DFT results

Fe-Co-Ir compound Fe2CoIr6 in P-31m, #162
functional: LDA
remark: doubtful: it includes the strain energy of another functional's geometry
alloy formation enthalpy from the P-3m1 parent compounds FeIr2 and CoIr2: -4.604 meV atom⁻¹